Calculated properties

According to r2SCAN meta-GGA, a (01-12)-oriented AcGaN surface in R-3m, No. 166 has a specific surface energy of 1.00 J m⁻².

According to r2SCAN meta-GGA, a (001)-oriented Ti2WHg surface in P4/mmm, No. 123 has a specific surface energy of 1.47 J m⁻².

At the r2SCAN meta-GGA level, a (011)-oriented Mn3RuAl4 surface in Pmma, No. 51 shows a specific surface energy of 2.01 J m⁻².

At the r2SCAN meta-GGA level, a (101)-oriented LiYI4 surface in P2/m, No. 10 shows a specific surface energy of 0.09 J m⁻².

According to r2SCAN+rVV10, a (210)-oriented Sc4AuGa3 surface in Pm, No. 6 has a specific surface energy of 1.37 J m⁻².

At the r2SCAN+U+rVV10 level, a (100)-oriented Ni2Mn3O8 surface in C2/m, No. 12 shows a specific surface energy of 0.93 J m⁻².

According to r2SCAN meta-GGA, a (111)-oriented half-Heusler LiMgSb surface in F-43m, No. 216 (remark: perhaps lowered by a distortion) has a specific surface energy of 0.02 J m⁻².

According to r2SCAN+rVV10, a (104)-oriented Ir4Ge5 surface in P-4c2, No. 116 (remark: may be polar) has a specific surface energy of 1.79 J m⁻².

At the r2SCAN meta-GGA level, a (101)-oriented RbSnTe2 surface in I4/mcm, No. 140 (remark: perhaps lowered by a distortion) shows a specific surface energy of 0.14 J m⁻².

According to r2SCAN+rVV10, a (20-21)-oriented CaAl5 surface in P6/mmm, No. 191 has a specific surface energy of 0.96 J m⁻².

At the r2SCAN+rVV10 level, a (011)-oriented GaAlO3 surface in Pna21, No. 33 (remark: may be polar) shows a specific surface energy of 1.55 J m⁻².

According to r2SCAN meta-GGA, the (210) surface of Mo3Al2N in P4132 has a specific surface energy of 2.02 J m⁻².

At the r2SCAN meta-GGA level, the (10-11) surface of ZrTiAl in P63/mmc shows a specific surface energy of 1.95 J m⁻².

At the r2SCAN+rVV10 level, a (103)-oriented ZrSnSe3 surface in Pnma, No. 62 shows a specific surface energy of 0.26 J m⁻².

According to r2SCAN meta-GGA, a (001)-oriented Sc2SiS surface in I41/amd, No. 141 has a specific surface energy of 0.83 J m⁻².

According to r2SCAN meta-GGA, a (011)-oriented RuGa2 surface in Fddd, No. 70 has a specific surface energy of 1.73 J m⁻².